Within r2SCAN, Sr₂GaSn₂ [C2/m] is found to have a nearest-neighbour Ga–Sn distance of 2.81 Å, a nearest-neighbour Sr–Sn distance of 3.26 Å and a nearest-neighbour Sr–Ga distance of 3.35 Å.
Within r2SCAN, Ti₃NiAl₃Si₂ [P-62m] is found to have a ΔE_f of -0.60 eV/atom.
Within r2SCAN, MnPt₁₅In₄ [P4/mmm] is found to have a μ_0M of 0.17 T and a spin polarisation at the Fermi level of 10 %.
C₂₆H₃₆N₂O₂ [P-1] was studied in r2SCAN+rVV10 shifted to the HSE06 gap, where its 589 nm refractive index along an indicatrix axis inclined at 35° to b equals 1.60, its refractive index at 589 nm for light polarized at 44° to a equals 1.83 and its refractive index at 15° from [001] at a wavelength of 589 nm equals 1.85.
Within r2SCAN, Y₂MnPt₃Ge₄ [P-4m2] is found to have a volume per atom of 18.3 Å³/atom.
Within r2SCAN+rVV10, Na₃Pu₂HfSe₆ [C2/m] is found to have an electric field gradient V_zz at Hf of -4.02 ×10²¹ V/m², a η of the EFG at Hf of 0.03, a Hf quadrupolar coupling constant C_Q (absolute value) of 328 MHz and a highest pure quadrupole resonance frequency of hafnium of 70.2 MHz.
Within r2SCAN with spin–orbit coupling, TlBi3O4Cl2 [Amm2] is found to have a r2SCAN gap with SOC of 1.65 eV.
Within r2SCAN, Sr3Au2Sn [P4/mmm] is found to have a resistivity–mean free path product along the worst axis of 30.2 ×10⁻¹⁶ Ω m².
Within r2SCAN, La₂MgPd₄Al₃ [P-4m2] is found to have an average QTAIM atomic volume of La of 22.7 Å3, an average QTAIM atomic volume of Mg of 6.7 Å3, an average QTAIM atomic volume of Pd of 29.3 Å3 and an average QTAIM atomic volume of Al of 10.9 Å3.
LaIrGeP [P4/nmm] was studied in r2SCAN, where its ε″ (interband, 0.5 eV) equals 1.2, its ε″ (interband, 0.75 eV) equals 1.6, its ε″ (interband, 1 eV) equals 4.9, its ε″ (interband, 1.25 eV) equals 8.2, its ε″ (interband, 1.5 eV) equals 8.9 and its ε″ (interband, 2 eV) equals 10.
Within r2SCAN with spin–orbit coupling, Ag4GeO4 [P-1] is found to have a r2SCAN gap with SOC of 0.15 eV.
CsGeVCl₆ [P312] was studied in r2SCAN+U+rVV10, where its computed band gap equals 0.81 eV.
Cu₂RuGa [P4/mmm] was studied in r2SCAN, where its L* value equals 78, its colour parameter a* equals 1, its b* value equals 8 and its CIELAB chroma equals 8.
RbSm2CuS4 [Cmcm] was studied in r2SCAN, where its occupied S 3p band centre relative to the VBM equals -2.80 eV.
Within r2SCAN, BaNb2F11 [Ibam] is found to have an intraband plasma frequency of 0.38 eV, an RMS Fermi velocity of 1.18 ×10⁵ m/s, an interconnect figure of merit ρλ of 423 ×10⁻¹⁶ Ω m², a smallest intraband plasma frequency of 0.05 eV, a plasma frequency along the direction where it is highest of 0.59 eV and a resistivity–mean free path product along the best axis of 181 ×10⁻¹⁶ Ω m².
Cu₅Al [Cmmm] was studied in r2SCAN, where its resistivity–mean free path product along the worst axis equals 8.71 ×10⁻¹⁶ Ω m².
YRh₂Al₃ [P6/mmm] was studied in r2SCAN, where its ΔE_f equals -0.93 eV/atom.
Ti₈Ga₄C₃N [P-3m1] was studied in r2SCAN, where its ε″ (interband, 0.5 eV) equals 37, its ε″ (interband, 0.75 eV) equals 33, its ε″ (interband, 1 eV) equals 24, its ε″ (interband, 1.25 eV) equals 22, its ε″ (interband, 1.5 eV) equals 20 and its ε″ (interband, 2 eV) equals 22.
Within r2SCAN, Ca₂CeThN₄ [P2/m] is found to have a m_e* (DOS) of 6.7 m_e, an effective density of states in the conduction band at 300 K of 4.4e+20 cm^-3, a gap to the next-higher conduction band of 0.19 eV, a m_h of 1.5 m_e, a m_dh* of 1.6 m_e and a VB effective density of states at 300 K of 5.2e+19 cm^-3.
Within r2SCAN, HfWGa [Pmmn] is found to have a mean imaginary dielectric constant ε₂ due to interband transitions at wavelengths of 800 to 2500 nm of 34.
CsPb2TiCl8 [P-1] was studied in r2SCAN+U+rVV10, where its effective mass of electrons equals 4.00 m_e.
Within r2SCAN, Cu₃As [Pm-3m] is found to have an ε″ (interband, 3 eV) of 13 and an ε″ (interband, 5 eV) of 6.6.
Within r2SCAN, Pt₄CuAu [P4/mmm] is found to have a shear modulus of elasticity of 49.2 GPa, a Young's modulus of elasticity of 138 GPa, a Poisson's ratio of 0.40, a D_calc of 19.2 g cm⁻³, a K of 227 GPa and a universal anisotropy index A^U of 1.7.
Cs₃LiTh₂Se₆ [C2/m] was studied in r2SCAN+rVV10, where its occupied Se 4p band centre relative to the VBM equals -1.00 eV.
Within r2SCAN, ScZn₅ [C2/m] is found to have a ħω_p (intraband, unscreened) of 5.95 eV, a lowest principal unscreened plasma frequency of 5.38 eV, a lowest plasmon energy of 13.23 eV, a quasi-static Q_LSPR (−ε_1/ε_2) at 633 nm of 0.20, a solar absorptance at zero transmittance of 36 % and a VLT (10 nm film) of 25 %.
Cs2NbTe3 [Cmcm] was studied in HSE06, where its max. abs. magnetic moment per Nb atom (within atomic spheres) equals 0.80 μ_B.
Ta3VW2 [P4/mmm] was studied in r2SCAN, where its Fermi-level density of states equals 0.92 per eV per atom.
Within r2SCAN+U, LiSrLa3FeO8 [Amm2] is found to have a hull distance of 0.0 meV atom⁻¹ and a D_calc of 6.29 g cm⁻³.
Within r2SCAN with spin–orbit coupling, VMo2NiP4 [P-3m1] is found to have a magnetocrystalline anisotropy energy per unit volume of 0.040 MJ/m³ and a MAE of 0.027 meV per magnetic atom.
Within r2SCAN+rVV10, UTeI [Pmmn] is found to have a computed E_g (direct) of 0.52 eV and a computed band gap in the presence of spin-orbit coupling of 0.35 eV.
Within r2SCAN, GdPdAl [Pnma] is found to have a fractional change in magnetic moment per fractional change in volume of 0.06 and a K of 98.9 GPa.
Sc₅Rh₂ [C2/c] was studied in r2SCAN, where its ε′(633 nm) equals -0.87 and its dielectric loss factor ε″ at 633 nm wavelength equals 18.